LAK predicts that Hf$_2$TiZr$_3$N$_4$ [Cm] (remark: doubtful: it includes the strain energy of another functional's geometry) has a mixing energy relative to Hf$_3$Zr$_3$N$_4$ and Ti$_3$Zr$_3$N$_4$ in the Cm structure of -7.232 meV/atom.